Simulation summary

When In$_{3}$TaO$_{6}$ in P312, trigonal is calculated with r2SCAN, the volume is 17.3 Å³ per atom.
We ran r2SCAN on Na$_{4}$B$_{5}$C$_{5}$ in Cm, monoclinic and found that its bulk modulus is 130 GPa.
When Na$_{2}$AuP in Cmcm, orthorhombic (wavelength: 589) is calculated with HSE06 with independent particles, at long wavelengths, the long-wave refractive index by independent particles on HSE06's bands is 3.08 and the long-wave birefringence by independent particles on HSE06's bands is 1.099.
We ran r²SCAN+U on orthorhombic La$_{2}$CuO$_{4}$ and found that its density is 7.03 g/cm³ and its energy above competing phases is 22 meV/atom. As measured, it has a density of 7.03 g/cm³ (single crystal, annealed in N2).
We ran r²SCAN+U on KMn$_{2}$FeO$_{6}$ in P$\bar{3}$1m, trigonal (remark: the magnetic order is undecided) and found that its magnetic moment is 0.10 μB per atom.
We ran r²SCAN+U+rVV10 on SrPb$_{3}$Mn$_{4}$S$_{4}$Br$_{8}$ in Pm, monoclinic and found that its density is 5.45 g/cm³ and its energy above competing phases is 41 meV/atom.
When Pd$_{5}$Cu$_{2}$In$_{2}$ in Cmmm, orthorhombic (spin-orbit: if heavy) is calculated with phonons alone in r²SCAN, at 300 K, the phonon-limited resistivity at 300 K in r2SCAN, with any correction for spin-orbit coupling is 7.53 μΩ cm and the mean free path of electrons at 300 K in r2SCAN, with any correction for spin-orbit coupling is 23.3 nm.
When Ru2GeSi in P21 (temperature: 300) is calculated with Boltzmann equation in PET-MAD, on a structure that the potential relaxed and DFT didn't, the mean lattice thermal conductivity at 300 K by the Boltzmann equation in a learned potential is 6.90 W/(m K), the lattice thermal conductivity in its best direction at 300 K by the Boltzmann equation in a learned potential is 7.10 W/(m K), the lattice thermal conductivity in its worst direction at 300 K by the Boltzmann equation in a learned potential is 6.62 W/(m K), the ratio of the best direction's lattice thermal conductivity to the worst's at 300 K by the Boltzmann equation in a learned potential is 1.07, the mean lattice thermal conductivity with one isotope of each element at 300 K by the Boltzmann equation in a learned potential is 7.04 W/(m K) and the mean width of the phonons, as a share of their frequency, at 300 K by the Boltzmann equation in a learned potential is 1.15 %.
We ran HSE06 on Sc$_{2}$SnS$_{4}$ in Fd$\bar{3}$m, cubic and found that its volume is 24.2 Å³ per atom.
We ran evGW0 on AlGePN$_{4}$ in I2$_{1}$2$_{1}$2$_{1}$, orthorhombic and found that its calculated band gap is 5.32 eV.
We ran r2SCAN on the (110) surface of CaZnAlSbO6 in P42/n and found that its surface energy is 1.58 J/m².
We ran r2SCAN on CsAlO$_{2}$(310) in I4/mmm, tetragonal and found that its ionization energy is 3.88 eV.